First-principles data

r2SCAN+rVV10 gives a free-standing (100) film of 7 cation layers cut from body-centred tetragonal (P42/mnm) GaN (indices in the a, b, c = 5.5, 5.5, 3.2 Å setting, adsorbate-free) (remark: not checked against measurements) a cation layer 1 effective coordination number (layers numbered from the surface, mean of top and bottom) of 3.4, a cation layer 2 effective coordination number (layers numbered from the surface, mean of top and bottom) of 3.9, a cation layer 3 effective coordination number (layers numbered from the surface, mean of top and bottom) of 4.0 and a cation layer 4 effective coordination number (layers numbered from the surface, mean of top and bottom) of 4.0. r2SCAN+rVV10 predicts that a Pca2_1 ZrO2 (101) slab in vacuum (8 cation layers) (c as polar axis, F⁻ bound to the positive polar surface and F on O sites of the negative one, areal density 1 per 37 Å² each) (remark: not checked against measurements) has an effective coordination number in cation layer 1, counted from the positively polarized surface of 5.1, an effective coordination number in cation layer 2, counted from the positively polarized surface of 6.6, an effective coordination number in cation layer 3, counted from the positively polarized surface of 6.8, an effective coordination number in cation layer 4, counted from the positively polarized surface of 6.7, an effective coordination number in cation layer 5, counted from the positively polarized surface of 6.6 and an effective coordination number in cation layer 6, counted from the positively polarized surface of 6.7. r2SCAN+rVV10 gives a free-standing (111) film of 5 cation layers cut from polar orthorhombic (Pca21) HfO2 (polar axis c, with 1 × (OH⁻ added on the positive face and H⁺ added on the negative face) per 45 Å² cell) (remark: not checked against measurements) an effective coordination number in cation layer 1, counted from the positively polarized surface of 6.1, an effective coordination number in cation layer 2, counted from the positively polarized surface of 6.8, an effective coordination number in cation layer 3, counted from the positively polarized surface of 6.8, an effective coordination number in cation layer 4, counted from the positively polarized surface of 6.8 and an effective coordination number in cation layer 5, counted from the positively polarized surface of 5.9. r2SCAN+rVV10 predicts that the 5-cation-layer free-standing (110) slab of α-PbO2-structured SnO2 (Pbcn) (indices in the a, b, c = 4.7, 5.7, 5.2 Å setting, adsorbate-free) (remark: not checked against measurements) has a cation layer 1 effective coordination number (layers numbered from the surface, mean of top and bottom) of 5.4, a cation layer 2 effective coordination number (layers numbered from the surface, mean of top and bottom) of 5.9 and a cation layer 3 effective coordination number (layers numbered from the surface, mean of top and bottom) of 6.0. r2SCAN+rVV10 predicts that the 6-cation-layer unsupported (112) slab of anatase TiO2 (space group I41/amd) (under +2% biaxial strain, clean surfaces) (remark: not checked against measurements) has a cation layer 1 effective coordination number (layers numbered from the surface, mean of top and bottom) of 4.1, a cation layer 2 effective coordination number (layers numbered from the surface, mean of top and bottom) of 5.9 and a cation layer 3 effective coordination number (layers numbered from the surface, mean of top and bottom) of 5.9. r2SCAN+rVV10 predicts that a nonpolar o-phase (Pbcn) Hf0.5Zr0.5O2 (101) film with 8 layers of metal ions and vacuum on both sides (indices defined for lattice constants 4.9, 5.7, 5.2 Å, hafnium and zirconium occupying alternate planes, nothing adsorbed) (remark: not checked against measurements; it may have no barrier to the lower form; only metastable) has an effective coordination number (ECN) in cation layer 1, counting from the face with higher E_vac of 5.1, an effective coordination number (ECN) in cation layer 2, counting from the face with higher E_vac of 5.5, an effective coordination number (ECN) in cation layer 3, counting from the face with higher E_vac of 5.7, an effective coordination number (ECN) in cation layer 4, counting from the face with higher E_vac of 5.8, an effective coordination number (ECN) in cation layer 5, counting from the face with higher E_vac of 5.7 and an effective coordination number (ECN) in cation layer 6, counting from the face with higher E_vac of 5.6. r2SCAN+rVV10 predicts that a free-standing θ-Al2O3(001) slab (C2/m) with 6 cation layers (indexed on a 11.8 × 2.9 × 5.6 Å cell, 2×1 cell, with 1 × (O added as a peroxide) on each face per 34 Å² cell) (remark: not checked against measurements) has a cation layer 1 effective coordination number (layers numbered from the surface, mean of top and bottom) of 4.7, a cation layer 2 effective coordination number (layers numbered from the surface, mean of top and bottom) of 4.9 and a cation layer 3 effective coordination number (layers numbered from the surface, mean of top and bottom) of 4.9.